When a (010)-oriented CoNiGe2 surface [Pmn21, orthorhombic] (t_film = 16.0 Å) is calculated with PBE, the γ_surf is 2.1 J m⁻².